Computed values

Task: estimate the PBEsol result for SnGeSi2O8 (P1) (remark: doubtful: the cell and its end members may not have kept one structure).
Answer: alloy formation enthalpy from the P21 parent compounds GeSiO4 and SnSiO4 10.30 meV/atom